HSE06 hybrid DFT gives Ba2Ag2Te3 (space group C2/m) a theoretical band gap of 1.9 eV. HSE06 hybrid DFT predicts that PdCdKCl6 (space group C2, monoclinic) has a theoretical band gap of 2.0 eV.